DFT results

Within HSE06 ΔSCF on r2SCAN geometries, an O atom (neighbours Ga at 1.87 Å (which has 4 O), Ga at 1.91 Å (5 O), Zn at 2.15 Å (4 O), Zn at 2.24 Å (3 O); 3.17 Å from the defect) at an O vacancy (charge 0; the missing O was bonded to 1 Ga and 3 Zn; nearest metals Ga at 1.6 Å, Zn at 1.8 Å, Zn at 1.8 Å, Zn at 3.1 Å and Ga at 3.4 Å) in a-InGaZnO₄ model prepared by cooling at 3 K/ps (remark: not checked against measurements; a learned potential made the glass) is found to have an O 1s BE shift vs. mean O BE of the defect-free film of 1.01 eV.
Within r2SCAN ΔSCF on r2SCAN+rVV10 geometries, an O atom (in C2H5O3Zn; bonded to O and Zn) of the adsorbed product of the step O-ZnEt* + O3 → O-Zn(OOOEt)* (earlier: ZnEt2 binds at O-H and loses Et as C2H6) on hydroxylated w-ZnO(0001) with a bridging OH coverage of 5.6 nm⁻² (coverage 0.92 per nm²) (remark: not checked against measurements; the slab has an unscreened polarization field; the product may have lower forms) is found to have a ΔBE(O 1s) vs. O bonded to O in O₃(g) of -6.70 eV, an initial-state O 1s CLS vs O bonded to O in O₃(g) of -4.39 eV and a screening contribution to the O 1s binding energy shift vs. O bonded to O in gaseous O₃ of -2.31 eV.
Within r2SCAN ΔSCF, the Zr_Hf-Oᵢ complex in m-hafnia (charge +2, atom: O with 2 O at 1.47 to 1.50 Å and 2 Hf at 2.27 to 2.61 Å, part of the defect) (remark: such values missed their lab check; less sure, as charge may have moved towards the hole) is found to have an O 1s core-level binding energy shift relative to the average over O sites in the perfect crystal of 5.48 eV and a ΔE_B(O 1s) due to final-state effects (vs. site-averaged O in the pristine host) of -0.65 eV.
Within r2SCAN ΔSCF, an O atom (bonded to 3 Hf at 2.07 to 2.19 Å; 4.3 Å into the amorphous HfO2 from the electrode's outer plane) in a stack of TiN(001)/a-HfO₂/a-SiO₂/TiN(001) with 1.7 nm⁻² of excess O (remark: atoms' shifts narrowly missed their lab check; one small model of the interface; the shift's zero is unsure by a few tenths of an eV) is found to have an O 1s binding energy shift relative to the average in amorphous HfO₂ at 3 to 5.5 Å from the metal of 0.06 eV.
Within r2SCAN ΔSCF on HSE06 geometries, an O atom (bonded to 2 Si at 1.61 to 1.62 Å with an angle of 136°; 2.1 Å from the defect's centre; 0.3 Å into the Si from the interface) at a regular Si-Si bond with added Cl (charge +1; 1.5 Å into the Si from the interface) in a stack of SiO₂/Si(001) stack (structure 2) (remark: atoms' shifts narrowly missed their lab check; one small model of the interface; the named bond stays whole, and another breaks; includes this model's interface dipole) is found to have an O 1s core-level shift with respect to the mean binding energy in the interior of a-SiO₂ without the defect of -0.24 eV.
Within HSE06 ΔSCF on r2SCAN geometries, an O atom (of a hydroxyl; neighbours In at 2.17 Å (which has 6 O), In at 2.19 Å (5 O); H at 0.981 Å; 0.98 Å from the defect) at interstitial H (charge -1; as a hydroxyl; nearest metals In at 2.6 Å, In at 2.7 Å, In at 3.0 Å, In at 3.0 Å and In at 3.1 Å) in a-InGaZnO (In:Ga:Zn = 3:1:2) (remark: a learned potential made the glass; the structure isn't a minimum in HSE06; it may ionize in a larger cell; metals trap two of the electrons, and in HSE06 such forms are almost never as stable as charge +1; includes a lasting rearrangement of the glass; without the cell's charged background, about 0.2 eV higher per unit of positive charge) is found to have an O 1s BE shift vs. mean O BE of the defect-free film of 1.07 eV.
Within r2SCAN ΔSCF on HSE06 geometries, an O atom (bonded to 1 Si at 1.64 Å and 1 Al at 1.68 Å with an angle of 129°; 3.5 Å from the defect's centre; 0.7 Å into the amorphous SiO2 from the interface) at interstitial H (charge +1; 1.5 Å into the amorphous SiO2 from the interface) in a stack of amorphous Al2O3 on amorphous SiO2 (remark: atoms' shifts narrowly missed their lab check; one small model of the interface; includes a wider rearrangement of the stack; includes this model's interface dipole; not converged with the cell's size) is found to have an O 1s core-level shift with respect to the mean binding energy in the interior of a-Al₂O₃ without the defect of 0.28 eV.
Within HSE06 ΔSCF on r2SCAN+rVV10 geometries, an O atom (in Cl3H3HfO4Ta; bonded to H and Ta; donating an H bond to O) of the adsorbed product of the step Ta-O-H* + HfCl4 → Ta-O-HfCl3* + HCl (earlier: TaCl5 binds at O-H and loses Cl as HCl, then H2O replaces the grafted group's Cl with OH, releasing HCl (four times)) on α-cristobalite SiO₂ (101) with silanol number α_OH = 4.9 nm⁻² (single silanols) (coverage 0.61 per nm²) (remark: not checked against measurements; the product may have lower forms) is found to have an O 1s binding energy shift relative to O bonded to 2 H in gas-phase H₂O of -2.39 eV.